DFT results

[r²SCAN ΔSCF on r²SCAN+rVV10 geometries] TaN(100) (cubic, clean, distorted), surface Ta atom (bonded to 5 N, and to O of the adsorbate; 0.6 Å below the adsorbate-free surface's top heavy atom) beside intact adsorbed SiMe3(OMe), surface concentration Γ = 0.65 nm⁻² (remark: its lab check passed, but had no case like this; the thin slab distorts; the surface is metastable, as it has a lower form; the slab is probably too thin, so it may be 0.4 eV off; its calibration, in a metal, may not carry over; at best metastable, as a reacted form is lower): core-level Ta 4f7/2 binding energy (from the Fermi level, calibrated to one measured line) = 24.05 eV
[RPBE ΔSCF on r²SCAN+rVV10 geometries] bare Ta(110) slab, surface Ta atom (bonded to H and 10 Ta, and to Si of the adsorbate; level with the adsorbate-free surface's top heavy atom) beside reacted SiHCl3 (split into ClSi (on Ta), H (on Ta) and 2 × Cl (on Ta)), surface concentration Γ = 0.81 nm⁻² (remark: its lab check passed, but had no case like this; other products may be lower): core-level Ta 4f7/2 binding energy (from the Fermi level, calibrated to one measured line) = 21.79 eV, core-level Ta 4f7/2 binding-energy shift (relative to the substrate's own line) = 0.22 eV